When Ag at the Cu/TiN coincidence phase boundary with (111) planes facing each other and N-terminated TiN (one solute atom per 0.66 nm², matched at 4:3 surface cells, rotated by 30°, TiN strained by -2.4% and -2.4%) is calculated with PBEsol (remark: the same calculation in r2SCAN missed its lab check; an idealized interface, with no sites tried inside the TiN), the Rice-Wang change in work of separation per solute atom, solute on the Cu fracture surface (negative if embrittling) is -0.50 eV.

We ran HSE06 on the nitrogen interstitial (N(i)) in monoclinic hafnium oxide (space group P2_1/c) (charge +2, spin 1/2, about C1 symmetry, nucleus: O with 4 Hf at 2.08 to 2.26 Å, 2.42 Å from the atom with the most spin) and found that its oxygen-17 hyperfine interaction tensor eigenvalue closest to zero is -9.08 MHz, its intermediate-magnitude principal value of the ¹⁷O hyperfine tensor is -9.09 MHz, its ¹⁷O HFC principal value Aii (greatest in magnitude) is -19.7 MHz and its core correction A1c to the ¹⁷O Fermi-contact hyperfine coupling is 2.47 MHz.

When the reaction Ni(CH2CHCH2)(Cp)* → Ni(CH2CHCH)(Cp)* + H* on Al/Ni-terminated NiAl(110) precovered with 2.1 CH2CHCH2 per nm² (0.94 nm² cell) is calculated with RPBE//rev-vdW-DF2, the transition-state energy relative to the gas-phase reactant is 1.95 eV and the ΔEa,app (covered − clean), with gas-phase reference states is 0.38 eV.

We ran HSE06 on r2SCAN geometries on an O atom (bonded to 1 In and 2 Zn; 2.72 Å from the defect) at an O vacancy holding one H (charge +1; as H on metal; the missing O was bonded to 3 In; nearest metals In at 2.2 Å, In at 2.2 Å, In at 3.0 Å, Zn at 3.2 Å and In at 3.7 Å) in a-InGaZnO4 at a low density of 4.75 g/cm³ (remark: such values missed their lab check; a learned potential made the glass) and found that its ¹⁷O quadrupolar coupling constant C_Q is 6.40 MHz.

When zirconium replacing silicon (Zr(Si)) in α-quartz silica (space group P3_221) is calculated with r2SCAN with HSE06 band edges (remark: less sure for a partly filled d or f shell; the carriers may be the host's own; the host's gap may be too narrow), the (-2/0) defect level above the top of the valence band is 7.16 eV and the (-2/0) defect level below the bottom of the conduction band is 0.63 eV.

We ran ωB97M-V//ωB97X-D3(BJ) on dissociative ionization of gas-phase SrI2 by electron impact to give SrI⁺ + I + 2e⁻ (remark: not checked against measurements) and found that its thermodynamic energy threshold E_thr at 0 K is 9.22 eV.

When HfO2:Eu (Pca2₁, 12.5% cation-site substitution, 3.12% of O sites vacant for charge balance) (stress-free, one quasi-random Hf28Eu4O62 cell, single domain, axis 1 the long one and 3 along the polarization as counted from fluorite) is calculated with LDA (remark: not checked against measurements), the d33 is -2.0 pm/V, the d31 is 2.6 pm/V, the d32 is -2.9 pm/V, the d15 is 5.3 pm/V, the d24 is 10.4 pm/V and the d33,f piezo coefficient of a clamped thin film (c-axis direction) is -2.22 pm/V.

We ran scalar-relativistic r2SCAN on the isolated neutral La–Hf diatomic system (lowest electronic state found, spin-unrestricted) and found that its 2M_S at R = 1.8 Å is 1, its 2M_S at R = 2 Å is 1, its 2M_S at R = 2.2 Å is 1 and its 2M_S at R = 2.4 Å is 1.

We ran B2GP-PLYP-D3(BJ)//ωB97X-D3(BJ) on cleavage of the WF5–SH bond in gas-phase WF5(SH) (remark: not checked against measurements) and found that its bond cleavage energy at 0 K is 2.45 eV.

We ran RPBE//r2SCAN+rVV10 on the reaction Hf(NMe2)4 → Hf(NMe2)3* + NMe2* (dissociative adsorption) on 0.25 ML O(hcp)/Ru(0001) in the (2×2) phase (1.01 nm² cell) (remark: r2SCAN+rVV10 missed its lab check on barriers; crowded by its periodic images) and found that its activation energy from the adsorbed state is 0.18 eV, its ETS relative to separated reactants is 0.98 eV, its reverse barrier height Eb,rev is 0.04 eV and its energetic span of the reaction path (largest rise from any state to a later one) is 0.98 eV.

We ran r2SCAN+rVV10//rev-vdW-DF2 on BHN(CH3)2(a) → N(CH3)2(a) + BH(a) on the tungsten (110) surface (remark: the same calculation in rev-vdW-DF2 missed its lab check) and found that its activation energy (Ea) relative to the adsorbed reactant state is 1.30 eV.

When an O atom (bonded to 4 Zn; 3.04 Å from the defect) at interstitial H (charge -1; as a hydroxyl; nearest metals Zn at 2.3 Å, Zn at 2.4 Å, Zn at 2.5 Å, In at 2.8 Å and Zn at 3.0 Å) in non-crystalline In-Zn oxide of metal composition In:Zn = 1:2 is calculated with LAK on r2SCAN geometries (remark: such values missed their lab check; a learned potential made the glass; metals trap two of the electrons, and in HSE06 such forms are almost never as stable as charge +1), the ¹⁷O quadrupolar coupling constant C_Q is 2.38 MHz.

We ran PBE0-D3(BJ) on the gas-phase reaction Ti(NH2)(NMe2)3 → Ti(NH2)(NMe2)2 + NMe2 (remark: not checked against measurements) and found that its bond dissociation enthalpy, ΔH_298 is 309.0 kJ mol⁻¹ and its reaction entropy ΔSr (298 K, 1 bar) is 191 J/(mol K).

We ran RPBE on the Σ25 (534)[11-2] symmetric tilt grain boundary in fcc Cu (remark: the same calculation in r2SCAN missed its lab check) and found that its σGB (grain boundary energy) is 0.715 J/m2.

We ran r2SCAN on barium replacing tantalum (Ba(Ta)) in B-tantalum pentoxide (remark: the spin is unsure) and found that its no. of unpaired e⁻ (charge 0) is 1, its no. of unpaired e⁻ (charge -1) is 0.0 and its no. of unpaired e⁻ (charge -3) is 0.0.

We ran transition-state theory on r2SCAN+rVV10 on one Xe atom in amorphous organosilicate dielectric (SiCOH) averaging 0.33 methyl groups per silicon atom (simulated as Si30C10O55H30) (at one cell's bottleneck, centred 2.05 Å from the nearest atom of the undisturbed glass, closest contact Xe to H 2.82 Å) (remark: not checked against measurements; the glass is a bond-switching model; uncertain by an order of magnitude or more; a real film may be far more permeable) and found that its log_10 of the 25 °C dilute-gas permeability through that cell, expressed in mol s⁻¹ m⁻¹ Pa⁻¹ is -27.8, its log_10 of the 200 °C dilute-gas permeability through that cell, expressed in mol s⁻¹ m⁻¹ Pa⁻¹ is -22.8 and its log_10 of the 400 °C dilute-gas permeability through that cell, expressed in mol s⁻¹ m⁻¹ Pa⁻¹ is -20.3.

We ran r2SCAN-D4/SMD//B3LYP-D4 on the aqueous cleavage of the Ge-H bond of GeH(GeH3)2-H (a cluster model of germanium) by F⁻ (4 further explicit waters, etchant at 1 mol/L, direct path with no adduct) (remark: this method missed its lab check) and found that its relative Gibbs energy of the pre-reactive complex (25 °C, separated reactants as zero) is 30.5 kJ mol⁻¹, its free energy change at 25 °C from the separate reactants to the transition state for Ge-F bond making, Ge-H bond breaking and H transfer is 151.3 kJ mol⁻¹ and its Gibbs free energy of the product complex relative to the separated reactants at 25 °C is 47.9 kJ mol⁻¹.

We ran r2SCAN on H_i near the a-HfO2/a-Al2O3 interface (1.9 Å into the amorphous Al2O3 from interface 2, bonded to 1 O at charge +1, bonded to 2 Hf at charge -1, Fermi level at the VBM of amorphous HfO2, against H2 molecules) (remark: one site in one model; not checked against measurements) and found that its ΔHf (q = +1) is -1.91 eV.

When SiH2I adsorbed on a NiSi(111) surface terminated by nickel and silicon and already carrying 1.9 cyclopentadienyl ligands per square nanometer (1.54 nm² cell) is calculated with RPBE//rev-vdW-DF2 (remark: the same calculation in rev-vdW-DF2 missed its lab check on clean surfaces; the clean surface's cell may differ in width), the ΔE_ads relative to the clean surface (positive = weaker adsorption) is 0.01 eV.

When La-doped wurtzite GaN with La on 8.33% of cation sites ((0001) film at -2% biaxial strain, one quasi-random Ga44La4N48 cell, uniform polarization reversal through the layered hexagonal structure) is calculated with HSE06 on r2SCAN+rVV10 geometries, the calculated bandgap (at the transition state) is 2.27 eV.

We ran HSE06 on interstitial Mg in 2H-MoSe2 (space group P63/mmc) (remark: a charge may not be stable; a lower state may be missing; a less sure level; may be too deep; this method missed its lab check) and found that its (+1/+2) defect level above the top of the valence band is 0.99 eV, its (+1/+2) defect level below the bottom of the conduction band is 0.42 eV, its (0/+1) defect level above the top of the valence band is 1.20 eV and its (0/+1) defect level below the bottom of the conduction band is 0.21 eV.

We ran optB88-vdW//rev-vdW-DF2 on MoCp(CO)2 adsorbed on Mo(321) (remark: the same calculation in rev-vdW-DF2 missed its lab check) and found that its formation energy (reference phases: Mo(s), CH4(g), H2O(g), H2(g)) is 4.72 eV.

We ran HSE06 on r2SCAN+rVV10 geometries on TiO2 in the rutile structure with Sc on 2 of the Ti sites and 1 O site left vacant in 8 formula units (lowest arrangement found, (101) film clamped to the lattice of IrO2, space group P1) (remark: not checked against measurements) and found that its calculated bandgap is 3.95 eV.

When gaseous CuF(NH2) (name: amidofluorocopper) is calculated with ωB97M-V//ωB97X-D3(BJ), the Cu 3d character of the orbital vacated on vertical ionization is 65 %, the Cu 4s character of the orbital vacated on vertical ionization is 16 %, the F 2p character of the orbital vacated on vertical ionization is 13 % and the root-mean-square radius of the orbital emptied on vertical ionisation is 1.1 Å.

We ran PBEsol (partly with r2SCAN force constants) + T-matrix and Boltzmann transport on lithium on a lattice site (Li(Ge)) in germanium (charge -1, 2 unpaired electrons, no free-carrier scattering, 1e20 defects/cm³) (remark: the same calculation in r2SCAN missed its lab check on dopants that give free carriers; leaves out scattering by the defect's spin or reorientation; rough, as its electronic state depends on the k-points; the host's gap nearly or wholly closes in this functional; rough, as an atom is too loosely held to be harmonic) and found that its lattice thermal conductivity at room temperature with a boundary scattering length of 20 nm is 4.88 W/mK, its lattice thermal conductivity at room temperature with a boundary scattering length of 100 nm is 7.53 W/mK and its lattice thermal conductivity at room temperature with a boundary scattering length of 1000 nm is 10.5 W/mK.

We ran r2SCAN+rVV10//rev-vdW-DF2 on CH3CH2CH2(a) → CH3CH2CH(a) + H(a) on the Ir(111) facet (remark: not checked against measurements) and found that its reaction energy with each species adsorbed separately is -0.32 eV.

We ran r2SCAN+rVV10 on initially bare Au(100), after adsorbing 17.8 Br per nm² (1.34 nm² cell) (remark: a rebuilt layer, which a real surface needn't reach; from a provisional projection) and found that its average ICOHP of the intact Au–Au back bonds before surface modification, for a lifted surface Au that binds 4 added Br is -0.83 eV and its bond-averaged ICOHP of the back bonds to Au left intact by the modification (modified surface, outwardly displaced surface Au bound to 4 added Br) is -0.21 eV.

When gaseous PdH2⁺ (doublet, rearranged, cation of: palladium dihydride) is calculated with ωB97X-D3(BJ), the harmonic wave number ν̃ of vibration 1 of 3 in order of increasing energy is 1167 cm^-1, the harmonic wave number ν̃ of vibration 2 of 3 in order of increasing energy is 1302 cm^-1 and the harmonic wave number ν̃ of vibration 3 of 3 in order of increasing energy is 3789 cm^-1.

We ran r2SCAN on r2SCAN+rVV10 geometries on an O atom (in C5O5W; bonded to C and W) of the adsorbed product of the step W(CO)5* → W(CO)4* + CO* (earlier: W(CO)6 dissociates at its bond to CO) on clean Rh(111) surface (coverage 1.01 per nm²) (remark: the product may have lower forms) and found that its ground-state QTAIM charge of O is -1.16 e, its Bader charge of O with the core hole (hole charge included) is -0.76 e and its ΔN_Bader of the adsorbate (core-hole state minus ground state, overestimates charge transfer) is 0.96.

When the reaction O-H* + HfCpCl3 → O-HfCl3* + CpH (HfCpCl3 = trichloro(cyclopentadienyl)hafnium) on amorphous MoO3 with 4.1 OH/nm² (model of the native oxide on Mo) (1.46 nm² cell) is calculated with r2SCAN+rVV10 (remark: not checked against measurements; one patch of a glass that a learned potential made), the reaction energy to the adsorbed products, relative to the separated reactants is -0.52 eV, the reaction energy from the separated reactants to the separated products is -0.06 eV, the reaction energy from the separated reactants to the separated products, with the surface annealed is -0.37 eV and the byproduct desorption energy, E_des is 0.46 eV.

We ran r2SCAN+rVV10 on CoCp(CO)2 adsorbed on bare Ni(111) (coverage 1.20 per nm², intact) and found that its Bader charge on the adsorbate (net, positive for electron loss) is -0.88 e, its adsorption-induced work function change is -0.87 eV and its magnitude of the net Hirshfeld spin moment on the adsorbate is 0.09 μ_B.

We ran PBEsol ΔSCF on r2SCAN+rVV10 geometries on an O atom (bonded to C and Cu; one of 2 alike) of gaseous (hexafluoroacetylacetonato)(vinyltrimethylsilane)copper (Cu(hfac)(vtms)) (isolated molecule) (remark: its lab check passed, but lacked some of these elements) and found that its O 1s CEBE (vs. vacuum, calibrated to one measured line) is 538.22 eV and its O 1s XPS peak shift in binding energy, referenced to O with 2 bonded H neighbours in H2O vapour is -1.68 eV.